Calculated properties

According to PBEsol, BaN$_{2}$Ti [P4/nmm, no. 129] has a magnetization M of 0.00 Bohr magnetons per atom.
According to r²SCAN+rVV10, K$_{2}$BeC$_{6}$H$_{3}$ [P$\bar{3}$c1, no. 165] has a magnetization M of 0.00 Bohr magnetons per atom.
According to r2SCAN, BaBeSi [P4/nmm, no. 129] has a magnetization M of 0.00 Bohr magnetons per atom.
At the r2SCAN level, B$_{8}$Ba$_{24}$FO$_{24}$P$_{7}$ [Cm, no. 8] shows a magnetization M of 0.00 Bohr magnetons per atom.